Computed values

Within r2SCAN meta-GGA, orthorhombic Rb2ZnSnSe4 (Fddd, #70) is found to have a shear modulus of 6 GPa and a Young's modulus of 16 GPa. orthorhombic Nb3B4(114) (Immm, #71) was studied in r2SCAN meta-GGA, where its work function equals 3.80 eV. Measurements on Nb3B4 (Immm) find a work function of 3.89 eV (298 K). AgCuZnSiTe4 (I-4) was studied in an optimally tuned hybrid with spin-orbit coupling, where its calculated band gap equals 0.94 eV. hexagonal TmAgPb (P-62m, #189) was studied in r2SCAN meta-GGA (remark: 4f moments left out), where its net magnetic moment equals 0.00 μB/atom. Within r2SCAN meta-GGA, pyrochlore scandium disilicate (Fd-3m, #227) is found to have a calculated band gap of 4.32 eV. Within r2SCAN meta-GGA, tetragonal SnGe3(113) (P-4m2, #115) is found to have a surface energy of 0.88 J/m2. tetragonal Cu4GeP8(121) (I4_1/a, #88) was studied in r²SCAN+rVV10, where its surface energy equals 0.99 J/m2. orthorhombic LiSb3O4I2 (Amm2, #38) was studied in DD-RSH-CAM with spin-orbit coupling, where its calculated excess of the least direct gap over the band gap by DD-RSH-CAM equals 0.48 eV. orthorhombic ZrVMo (Imma, #74) was studied in r2SCAN meta-GGA, where its shear modulus equals 45 GPa and its Young's modulus equals 123 GPa. monoclinic BaPt4As6 (C2/c, #15) was studied in HSE06 with spin-orbit coupling, where its calculated band gap equals 0.64 eV. Within r2SCAN meta-GGA, cubic lanthanum bismuthide (Fm-3m, #225) is found to have a density of 7.82 g/cm³, a cohesive energy of 4.42 eV/atom and a states at Fermi level of 0.066 per eV per atom. Within r²SCAN+U, Ca2CrMoO6 (C2/m) is found to have a volume of 11.4 Å³/atom. Within r²SCAN, against HSE06's band edges, a S interstitial defect in triclinic Ga7AlO12 (P-1, #2) is found to have a defect's donor level, below the conduction-band bottom of 1.98 eV, a defect's acceptor level, above the valence-band top of 4.03 eV and a defect's deepest level, from the nearer band edge of 2.19 eV. Within r²SCAN+rVV10, tetragonal Cs2CdSnO4 (I-4, #82) is found to have a bulk modulus of 49 GPa. rock-salt MnTe (Fm-3m) was studied in r2SCAN meta-GGA, where its density equals 6.13 g/cm³, its energy above competing phases equals 92 meV/atom and its cohesive energy equals 3.26 eV/atom. Measurements on MnTe (P63/mmc) find a cohesive energy of 585 kJ/mol (heats of formation). Measurements on MnTe (α, NiAs type, P63/mmc) find a density of 6.062 g/cm³ (298 K, X-ray unit cell volume). Within r2SCAN meta-GGA, a single copper impurity atom in hexagonal Zr4GaC3 (P6_3/mmc, #194) is found to have a heat of solution of Cu of 0.92 eV, a heat of solution of Cu at saturation of 0.98 eV, a change of volume by one atom of Cu of -0.1 Å³ and an excess of the heat at saturation over that from the element of 0.07 eV. Within HSE06 with spin-orbit coupling where it matters, averaged at 300 K, over all directions, Ag2CuPS4 (I-4) is found to have a mean hole mass in HSE06 of 1.03 mₑ. tetragonal barium squarate (I4/mcm, #140) was studied in G0W0 from r²SCAN (with r²SCAN's spin-orbit coupling added), where its calculated least direct gap by G0W0 with spin-orbit coupling equals 5.66 eV and its calculated excess of the least direct gap over the band gap by G0W0 with spin-orbit coupling equals 0.10 eV. monoclinic Ba4Nb25O40(001) (P2/m, #10) was studied in r2SCAN meta-GGA, where its adsorption energy of F by r2SCAN equals -1.561 eV. monoclinic Na2CdSiO4 (Pc, #7) was studied in r²SCAN, harmonic, where its lowest optical phonon at Γ (negative if imaginary) by r2SCAN equals 73 cm⁻¹, its highest phonon at Γ without the LO shift by r2SCAN equals 928 cm⁻¹, its lowest phonon among the waves that double the cell (negative if imaginary) by r2SCAN equals 42 cm⁻¹, its top of the phonon spectrum by r2SCAN equals 967 cm⁻¹, its mean phonon frequency by r2SCAN equals 370 cm⁻¹ and its ratio of the lowest phonon gap's upper edge to its lower (1 if there is no gap) by r2SCAN equals 1.07. Within r2SCAN meta-GGA, La5Si3 (I4/mcm) is found to have a largest atomic moment of 0.35 μB, a magnetisation of 0.05 T, a size of the spin polarisation at Fermi level of 43 % and a lead of parallel spins over the best other order of 40 meV per magnetic atom. Within r2SCAN meta-GGA, NaSmO2 (I41/amd) is found to have a bulk modulus of 99 GPa. CsSrH3 (Pm-3m) was studied in r2SCAN meta-GGA, where its formation energy equals -0.48 eV/atom. Cd2OTe (I-42d) was studied in HSE06 hybrid DFT, where its calculated least direct gap equals 0.62 eV, its calculated band gap with spin-orbit coupling equals 0.43 eV, its density equals 6.42 g/cm³ and its energy above competing phases equals 108 meV/atom.